Calculated properties

Compound, Symmetry, Case, Theory, Mean density of states in a window of roughly ±0.4 eV centred on EF [states/eV per atom]
1T'-molybdenum(IV) telluride, -, -, LDA, 0.377
monoclinic K6CTe, "C2/m, No. 12", -, PBE+D3(BJ), 0.615
Hf4Ti3N7, R-3m, "P substituting for N (site 3 of 4), 14.3% P", RPBE, 0.384
trigonal Si6Ge5Sn, "P3m1, No. 156", "Al on the Si site (site 3 of 6), 16.7% Al", LDA, 0.148
AlCu, P-1, "Ag substituting for Cu (site 1 of 3), 20% Ag", r²SCAN, 0.202
orthorhombic ordered Hf0.5Ti0.5Si, "Pmn2_1, No. 31", -, PBE+rVV10L, 0.358
rhombohedral Hf3TiCN3, "R3m, No. 160", "B on the N site (site 1 of 3), 16.7% B", rev-vdW-DF2, 0.309
orthorhombic WGeSi, "Fmm2, No. 42", "neutral Si-on-Ge antisite defect (next to 1 Ge, 4 Si and 5 W), 27-atom cell", r²SCAN, 0.160